First-principles data

IrCu (P-6m2) by GGA-PBEsol -> lowest optical-branch frequency at the BZ center (negative for an imaginary mode) 106.2 1/cm